Simulation summary

Crystal & Space group & Functional & Lattice constant a [Å] & Lattice constant c [Å] & Density [g/cm³] & Mean distance to the nearest neighbour [Å] & Shortest distance from Cd to its first shell of neighbours [Å] & Longest distance from Cd to its first shell of neighbours [Å] \\
\hline
Cd5SeTe4 & R3m & GGA-PBEsol & 4.538 & 55.48 & 5.797 & 2.757 & 2.640 & 2.817 \\